First-principles data

β-N4Si3, nearest-neighbor Si_N–V_N pair, at N sites with 3 Si neighbors (average 1.74 Å) and 3 Si neighbors (average 1.74 Å), spin moment 0 μB in the 0 charge state and 1 μB in the -1 charge state, with the 0 charge state in a metastable structure | HISS (remark: one charge is never the lowest (negative U); such values missed their lab check) | emission width at 0 K (electron capture at charge 0) 0.51 eV | emission width at 0 K (hole capture at charge -1) 0.50 eV
baddeleyite-type HfO2, B_i center, spin state with total moment 1 μB for defect charge +2 and 0 μB for defect charge +1, metastable form of the defect at charge +1 | DD-r²SCAN (remark: one charge is never the lowest (negative U); the host also self-traps holes; such values missed their lab check) | emission width at 0 K (hole capture at charge +1) 0.61 eV
wurtzite GaN (space group P6_3mc), Mo_i center, spin-polarized, total moment 2 μB at charge state +2 and 1 μB at charge state +1 | HISS (remark: such values missed their lab check) | emission width at 0 K (electron capture at charge +2) 0.33 eV
low quartz (O2Si), Pd_Si center, spin state with total moment 1 μB for defect charge -1 and 0 μB for defect charge -2, metastable form of the defect at charge -1 | DFT-r2SCAN (remark: a lower state was found; such values missed their lab check) | emission width at 0 K (electron capture at charge -1) 0.55 eV | emission width at 0 K (hole capture at charge -2) 0.56 eV